Task: estimate the r2SCAN+rVV10 result for InSb(111)A [F-43m] with a CaCd<sub>2</sub>Sb<sub>2</sub>(0001) [P-3m1] overlayer.
Answer: ideal work of separation (W<sub>sep</sub>) 0.844 J/m^2 and smallest cross-interface atomic separation 2.78 Å

Task: estimate the r2SCAN+rVV10 result for Cmc21 Ca3Ti2O7(100) on Fd-3m Si(100).
Answer: ideal work of separation (W<sub>sep</sub>) 1.66 J/m^2, smallest cross-interface atomic separation 1.69 Å and interface dipole potential step ΔV -2.88 eV

Task: estimate the r2SCAN+rVV10 result for an Ir(111) coating on CdF<sub>2</sub>(111) (fluorite type).
Answer: equilibrium interface separation d<sub>eq</sub> 2.13 Å

Q: What does r2SCAN+rVV10 give for PtTe<sub>2</sub>(0001) [P-3m1] with a Mg(0001) [P6<sub>3</sub>/mmc] overlayer?
A: The ideal work of separation (W<sub>sep</sub>) is 0.769 J/m^2, the smallest cross-interface atomic separation is 2.84 Å and the V<sub>CPD</sub> is -0.645 eV.